Compound & Case & Functional & Remark & Shortest bond from adsorbate Mo to surface Si [Å] & Shortest bond from adsorbate O to surface Si [Å] & Longest Mo-Cl bond length within the adsorbate [Å] & Longest Mo-O bond length within the adsorbate [Å] \\
\hline
MoO2Cl2 adsorbed on the Si-terminated Mo3Si(110) surface precovered with 8.9 Si atoms/nm² & slab area 1.35 × 10⁻¹⁴ cm² per cell & rev-vdW-DF2 & an adsorbed state may be short-lived & 2.51 & 1.66 & 2.33 & 2.32 \\